First-principles data

PBEsol on r2SCAN+rVV10 geometries run on CaTiO₃-based perovskite alloy with 6 Ba on the Ca sublattice and 6 Hf on the Ti sublattice per 8 formula units, one quasi-random cell, stress-free, space group P1, pseudocubic axes a ≤ b ≤ c (remark: not checked against measurements) finished: ⟨Z*_aa⟩ of Hf = 6.00 e, mean Hf BEC along b = 6.02 e, average Born effective charge of Hf along the c axis = 5.79 e, ⟨Z*_aa⟩ of Ti = 5.88 e, mean Ti BEC along b = 5.83 e, average Born effective charge of Ti along the c axis = 5.20 e